Calculated properties

orthorhombic MgN6 [Fddd] by r2SCAN meta-GGA => static εr 4.4
SrCu2O2 [I41/amd], +1% uniaxial strain along [001] by r²SCAN+D4 => static εr 12.9
NaLi3Sr2Te4 [Cm] by DFT (PBEsol) => static εr 10.0
trigonal Ba2SH2 [P-3m1], at 6 GPa by r²SCAN+D3(BJ) => static εr 8.9
tetragonal Al4NPAs2 [P-4m2] by DFT (PBEsol) (remark: doubtful) => static εr 13.5
ramsdellite TiO2 [Pnma], +2.4% biaxial strain in the (100) plane, other dimensions held by DFT (PBEsol) => static εr 209.9 [measured: unstrained TiO2 (rutile, P42/mnm): static permittivity 100 (ceramic)]
monoclinic ordered CuAlSe1.5S0.5 [Pm] by r2SCAN meta-GGA => static εr 5.8
monoclinic ordered Sc0.5Al0.25Ga0.25N [C2/m], +2.4% biaxial strain in the (001) plane by DFT (PBEsol) => static εr 51.0